Calculated properties

r2SCAN+rVV10 gives the reaction Si-N + NH3 → Si-NH2 + H-N of one molecule with one Si-N bond in a-Si4O5N2 (a single 1.76 Å bond taken as typical, Si under attack has 3 Si–O and 1 Si–N bonds, leaving N bridges 3 Si with angles of 111° and 119° to the attacked bond) (remark: this method missed its lab check on reaction energies; a learned potential made the glass) a change in Gibbs free energy on reaction at 1 bar per gaseous species and 25 °C of 2.15 eV, a change in Gibbs free energy on reaction at 1 bar per gaseous species and 400 °C of 2.78 eV and a change in Gibbs free energy on reaction at 1 bar per gaseous species and 900 °C of 3.56 eV.
ωB97M-V//ωB97X-D3(BJ) gives the gas-phase dissociative ionization e⁻ + Si(OMe)4 → Si(OMe)3 + OCH3⁺ (rearranged) + 2 e⁻ (remark: not checked against measurements) a thermodynamic energy threshold E_thr at 0 K of 12.53 eV.
r2SCAN+rVV10 gives the etch step CF3I(g) → CF3 (on 1 Hf and 1 O) + I (on 2 Hf) (CF3I breaking its C-I bond) on bare monoclinic HfO2(-111) (1.31 nm² cell) an iodine-carbon distance in the transition-state geometry, for the bond that breaks of 2.78 Å and a lower bound on ν‡, the imaginary frequency at the saddle point of 271 1/cm.
r2SCAN+rVV10 predicts that the reaction EtSH → SEt* + H* (by S-H scission, opening one of the surface's Si-O bonds; EtSH = ethanethiol) on SiOCH, modeled as methylated amorphous SiO2 with 2.8 Si-CH3 and 1.4 OH per nm² (lateral cell area: 1.45 nm²) (remark: one patch of a glass that a learned potential made; the slab may have a lower form) has a q_B(reacting Si, TS) from Bader charge analysis of 3.26 e, a q_B(reacting O, TS) from Bader charge analysis of -1.56 e, a q_B(reacting S, TS) from Bader charge analysis of -0.60 e and a q_B(reacting H, TS) from Bader charge analysis of 0.43 e.
rev-vdW-DF2 with HSE06 band edges predicts that a substitutional Au impurity (Au_C) in cubic diamond (C) (Δμ_i = 0 for all elements, relative to the elemental phases) (remark: not converged with the cell's size; not checked against measurements) has a defect formation enthalpy with the Fermi energy at midgap of 15.34 eV and a lowest-formation-energy charge state at midgap of 0.00 e.
PBE0-D3(BJ)//ωB97X-D3(BJ) gives the splitting of a free GaBr2I molecule into neutral GaBr2 and I fragments (remark: not checked against measurements) a bond dissociation energy at 0 K of 2.83 eV.
rev-vdW-DF2 gives Al(CH3)2ClI* dissociation into Al(CH3)ClI* and CH3* on the Al-terminated θ-CuAl2(001) surface (remark: this method missed its lab check) an activation energy from the adsorbed reactant of 0.19 eV.
GGA-PBEsol gives a pseudomorphic Re film on Ir(110) (remark: the same calculation in r2SCAN+rVV10 missed its lab check on wetting) a ΔE per atom for adding monolayer 1 from unstrained bulk metal (< 0 for wetting) of 0.07 eV, a layer 2 addition energy per atom, relative to the equilibrium bulk metal of 0.13 eV, a layer 3 addition energy per atom, relative to the equilibrium bulk metal of -0.15 eV, a first-monolayer wetting energy per unit area relative to the bulk metal (negative = wetting) of 0.11 J m⁻², an E_b(1 ML) = (E_slab + N E_atom − E_ML/slab)/N of 8.72 eV and an overlayer-to-subsurface energy difference per atom, E_sub − E_surf, for the first ML capped by one substrate layer of -0.60 eV.
HSE gives Pb incorporated on the Ga sublattice (Pb_Ga) in ZnInGaO4 (R3m) (remark: spin-orbit coupling matters here, and is left out; a lower state may be missing; a charge may not be stable; the host's gap may be too narrow; this method missed its lab check) a charge-state transition level (0/+) referenced to the VBM of 2.59 eV, a charge-state transition level (0/+) under the CBM of 0.44 eV, a charge-state transition level (−/0) referenced to the VBM of 2.73 eV and a charge-state transition level (−/0) under the CBM of 0.31 eV.
RPA@PBEsol//r2SCAN+rVV10 predicts that H2S on H-precovered Ru(0001) at one monolayer, H in fcc hollows (0.99 intact molecules per nm²) (remark: not checked against measurements) has an adsorption energy, negative when adsorption is favourable of -0.11 eV.
GGA-PBEsol predicts that wurtzite ZnO with 50% Mg on the cation sublattice (fully relaxed Zn24Mg24O48 supercell, one special quasi-random structure) (remark: the same calculation in r2SCAN+rVV10 missed its lab check) has an ε_∞,⊥ of 3.76 and an ε_∞ parallel to c of 3.85.
optB88-vdW on rev-vdW-DF2 geometries gives an ordered monolayer of the carboxylic acid C3H6O2 (R-COOH → RCOO* + ½ H2, R = ethyl) on bare TiN(100) (3.74 molecules per nm², 1 per cell) (remark: this kind of calculation missed its lab check; such changes were mostly too negative; noisy by about 0.05 eV) a coating-induced work function change of 0.12 eV.